At the r2SCAN+rVV10 level, the reaction Al-O + NH3 → Al-NH2 + H-O of one molecule with one Al-O bond in HfAl2O5 glass (at one 1.79 Å bond picked as typical, with the attacked Al bonded to 4 O, and the leaving O to 1 Al and 2 Hf at angles of 120° and 128° to the bond, in the product) (remark: a learned potential made the glass; other bonds change too; the attacked bond doesn't fully break) shows a distance from the attacked Al to the leaving O of 1.91 Å, a distance from the attacked Al to the molecule's N of 2.03 Å, a distance from the molecule's N to the transferred H of 3.39 Å and a distance from the leaving O to the transferred H of 1.01 Å.

According to r2SCAN+rVV10, the reaction Al-O + CH3OH → Al-OCH3 + H-O of one molecule with one Al-O bond in amorphous Al2O3 (at one 2.08 Å bond picked for a low transition state, with the attacked Al bonded to 5 O, and the leaving O to 3 Al at angles of 88° and 125° to the bond, with the molecule beside it, before it reacts) (remark: a learned potential made the glass; other bonds change too) has a distance from the attacked Al to the leaving O of 2.42 Å, a distance from the attacked Al to the molecule's O of 2.11 Å, a distance from the molecule's O to the transferred H of 1.01 Å and a distance from the leaving O to the transferred H of 1.61 Å.